DFT results

With transition-state theory on r2SCAN+rVV10, we obtain for a single Ru adatom on Ta(110) with Ag in a quarter of its top layer (remark: not checked against measurements; the added element's arrangement is assumed; the prefactor is assumed, and may be tenfold off) a kex per path, adatom ↔ surface atom (T = 25 °C) of 8.3e-15 s⁻¹, a kex per path, adatom ↔ surface atom (T = 100 °C) of 1.8e-09 s⁻¹, a kex per path, adatom ↔ surface atom (T = 250 °C) of 0.0021 s⁻¹ and a kex per path, adatom ↔ surface atom (T = 400 °C) of 4.9 s⁻¹.